Computed values

* (101) face of alpha-cristobalite SiO2 carrying 4.9 hydroxyls per square nanometre as single silanols, surface O atom (bonded to Si, and to Si of the adsorbate; 0.3 Å below the adsorbate-free surface's top heavy atom) beside the adsorbed product of the step O-SiMe3* + O3 → O-SiMe2(CH2-OOOH)* (earlier: SiMe3(NMe2) binds at O-H and loses NMe2 as HNMe2), adsorbed at an areal density of 0.61/nm²: HSE06 ΔSCF on r2SCAN+rVV10 geometries (remark: its lab check passed, but had no case like this; the product may have lower forms) O 1s core-level binding energy (CLBE, from the surface's pre-adsorption vacuum level, aligned to one measured peak) 537.56 eV, O 1s BE shift from the substrate signal -0.39 eV
* amorphous InGaZnO4 with 6.9 OH per nm², surface O atom (bonded to Ga, and to Mo of the adsorbate; 0.5 Å below the adsorbate-free surface's top heavy atom; one of 2 alike) beside the adsorbed product of the step O-H* + O-MoO2Cl* → (O)2MoO2* + HCl (earlier: MoO2Cl2 binds at O-H and loses Cl as HCl), coverage 0.86 per nm²: HSE06 ΔSCF on r2SCAN+rVV10 geometries (remark: its lab check passed, but had no case like this; one small patch, and a learned potential made the glass; the surface is metastable, as it has a lower form; the product may have lower forms) O 1s core-level binding energy (CLBE, from the surface's pre-adsorption vacuum level, aligned to one measured peak) 535.85 eV, O 1s BE shift from the substrate signal 1.32 eV
* bare Si0.5Ge0.5(100), with buckled dimers (p(2×2)), O atom (bonded to H and C) of intact adsorbed hexafluoroacetylacetone (enol), coverage 0.82 per nm²: r2SCAN ΔSCF on r2SCAN+rVV10 geometries (remark: its lab check passed, but had no case like this; one random arrangement of the alloy) O 1s core-level binding energy (CLBE, from the surface's pre-adsorption vacuum level, aligned to one measured peak) 537.83 eV
* hydroxylated monoclinic HfO2(-111), with 2.3 terminal OH and 2.3 bridging OH per nm², surface O atom (bonded to H and 2 Hf; 0.3 Å below the adsorbate-free surface's top heavy atom) beside intact adsorbed CO, coverage 0.76 per nm²: HSE06 ΔSCF on r2SCAN+rVV10 geometries (remark: its lab check passed, but had no case like this) O 1s core-level binding energy (CLBE, from the surface's pre-adsorption vacuum level, aligned to one measured peak) 536.34 eV, O 1s BE shift from the substrate signal 1.15 eV
* amorphous Al2O3 with 7.2 OH groups/nm², surface O atom (bonded to H and Al, and to Mg of the adsorbate; 0.2 Å below the adsorbate-free surface's top heavy atom) beside intact adsorbed MgCp2, adsorbed at an areal density of 0.90/nm²: r2SCAN ΔSCF on r2SCAN+rVV10 geometries (remark: its lab check passed, but had no case like this; one small patch, and a learned potential made the glass; the surface is metastable, as it has a lower form; partly dissociated, with a bond stretched by over 18%; a bond of the surface opens) O 1s core-level binding energy (CLBE, from the surface's pre-adsorption vacuum level, aligned to one measured peak) 536.82 eV, O 1s BE shift from the substrate signal 0.79 eV, O 1s CLS in the initial-state approximation, relative to the substrate peak 0.15 eV, final-state contribution to the O 1s core-level shift relative to the substrate peak 0.64 eV
* bare Mo(110), O atom (in C5H13O2Si; bonded to C and Si) of reacted Si(nPr)(OMe)3 (split into C5H13O2Si (on Mo) and CH3O (on Mo)), coverage 0.65 per nm²: r2SCAN ΔSCF on r2SCAN+rVV10 geometries (remark: its lab check passed, but had no case like this; other products may be lower) E_B(O 1s) (E_F = 0, calibrated to one experimental line) 532.32 eV
* a-Al2O3 with W(110) top and bottom electrodes, O atom (bonded to 1 Al at 1.77 Å and 1 W at 1.89 Å with an angle of 150°; 2.3 Å into the amorphous Al2O3 from the electrode's outer plane) in a stack: LAK ΔSCF on r2SCAN geometries (remark: atoms' shifts narrowly missed their lab check; one small model of the interface; the stack has a lower, rebuilt form; the oxide's binding energies are probably too high) E_B(O 1s) relative to E_F, calibrated to one measured peak 530.64 eV
* Ir(111), with a quarter layer of O in fcc hollows (2×2), surface O atom (bonded to Ir, and to C of the adsorbate; 0.8 Å above the adsorbate-free surface's top heavy atom) beside reacted acetic acid (split into C2H3O (on Ir and O) and OH (on Ir)), coverage 0.98 per nm²: r2SCAN ΔSCF on r2SCAN+rVV10 geometries (remark: other products may be lower) E_B(O 1s) (E_F = 0, calibrated to one experimental line) 531.10 eV